First-principles data

clean (100) surface of silicon with buckled dimers in a p(2×2) arrangement, one impact of a neutral 50 eV Ar atom, incident at 55° from the normal, on a line that passes 0.80 Å from Si at the top and 1.31 Å from Si 1.4 Å below the top, slab at 0 K by RPBE on r²SCAN geometries (remark: not checked against measurements; not converged with the k-mesh; one trajectory, not a mean) -> residual energy change ΔE (relaxed slab and departed species at rest minus unperturbed slab and free projectile) 4.63 eV